Simulation summary

formula	space group	functional	calculated least direct gap [eV]	calculated band gap with spin-orbit coupling [eV]	calculated least direct gap with spin-orbit coupling [eV]
Zn4CsAs2P	P4/mmm	HSE06 hybrid DFT	0.50	0.42	0.42